Ti–N bond scission by HF(aq) in the Ti(OH)3-NHTi(OH)3 cluster model of an oxidized Ti nitride surface, 3 additional explicit water molecules, 1 M etchant, pathway in which the metal first binds the incoming group / PBE0-D3(BJ)/SMD//B3LYP-D4 (remark: this method missed its lab check; the change with temperature is unreliable; the metal has fewer neighbors than in many solids, so may react far more easily than its film; the metal may hold too few waters; ωB97M-V's barriers on metals are below measured ones; forms with a further bridge, which can be much lower, were left out) / log10 of the Eyring rate per bond in s⁻¹ (80 °C, 1 mol/L of etchant) 10.6
gas-phase dissociative electron attachment e⁻ + Mo(NtBu)Br → MoBr + NtBu⁻ / B2GP-PLYP-D3(BJ)//ωB97X-D3(BJ) (remark: not checked against measurements) / thermochemical threshold energy at 0 K 4.65 eV
(0001) face of beta-Si3N4 bearing 6.0 NH2 and 6.0 NH species per square nanometre, Cl atom (in Cl2H2NZr; bonded to Zr; accepting an H bond from N; Cl-Zr 2.56 Å) of the adsorbed product of the step N-ZrCl3* + NH3 → N-ZrCl2(NH2)* + HCl (earlier: ZrCl4 binds at N-H and loses Cl as HCl), coverage = 0.67/nm2 / PBEsol ΔSCF on r²SCAN+rVV10 geometries (remark: its lab check passed, but had no case like this; the product may have lower forms) / core-level Cl 2p3/2 binding energy (from the vacuum level of the adsorbate-free surface, calibrated to one measured line) 201.69 eV
acetic acid adsorbed on bare monoclinic HfO2(-111), non-dissociative adsorption, θ = 0.76 nm⁻² / RPBE-D3//r²SCAN+rVV10 (remark: at best metastable, as a reacted form is lower in r2SCAN+rVV10) / adsorption energy (negative if bound) -0.91 eV